Crystal  Space group  Case  Theory  Result  observed
CGeSnV  Pmm2  -  PBE  electronic DOS in a window of about ±0.2 eV centered on the Fermi energy 0.639 states/eV per atom; mean Fermi velocity ⟨vF⟩ 3.672 10⁵ m/s  -
CuGaSe₂  P3m1  -  PBEsol  electronic DOS in a window of about ±0.2 eV centered on the Fermi energy 0.177 states/eV per atom; mean Fermi velocity ⟨vF⟩ 2.615 10⁵ m/s  -
Ga4PN2Sb  I-42m  -  r2SCAN  electronic DOS in a window of about ±0.2 eV centered on the Fermi energy 0.132 states/eV per atom  -
TaW  Cmmm  (001)-plane biaxial strain: +2.4%  PBE  electronic DOS in a window of about ±0.2 eV centered on the Fermi energy 0.741 states/eV per atom; mean Fermi velocity ⟨vF⟩ 6.405 10⁵ m/s; energy relative to the unstrained structure 17.86 meV/atom; mean in-plane stress σ∥ (positive = tensile) 7.257 GPa  -
BiMn  P6₃/mmc  -  LDA  electronic DOS in a window of about ±0.2 eV centered on the Fermi energy 0.636 states/eV per atom; mean Fermi velocity ⟨vF⟩ 4.522 10⁵ m/s; spin polarization P close to the Fermi level -10.50 %; highest spin magnetic moment among all atomic sites 3.249 Bohr magnetons  ordered moment = 3.95 μB (NiAs type, for Mn, neutron diffraction)
BaLaMg₄  F-43m  -  PBE  electronic DOS in a window of about ±0.2 eV centered on the Fermi energy 0.908 states/eV per atom  -
B2 LaMg  Pm-3m  -  LDA  electronic DOS in a window of about ±0.2 eV centered on the Fermi energy 0.973 states/eV per atom; mean Fermi velocity ⟨vF⟩ 3.955 10⁵ m/s  -
Pd₄Si₃Sn₂  Amm2  at the lattice parameters of Pd₄Ge₂Si₃  r2SCAN+rVV10  electronic DOS in a window of about ±0.2 eV centered on the Fermi energy 0.365 states/eV per atom  -
TaCrCN  Pmm2  -  LDA  electronic DOS in a window of about ±0.2 eV centered on the Fermi energy 0.209 states/eV per atom; mean Fermi velocity ⟨vF⟩ 3.069 10⁵ m/s  -
Ga₂ScV  Pmmm  -  SCAN  electronic DOS in a window of about ±0.2 eV centered on the Fermi energy 0.591 states/eV per atom; mean Fermi velocity ⟨vF⟩ 3.265 10⁵ m/s  -
Ag₄BiIn  P-6m2  external pressure of 8 GPa  rSCAN  electronic DOS in a window of about ±0.2 eV centered on the Fermi energy 0.294 states/eV per atom  -
Hf₂N₄NbZr  Cmmm  -  PBE  electronic DOS in a window of about ±0.2 eV centered on the Fermi energy 0.374 states/eV per atom  -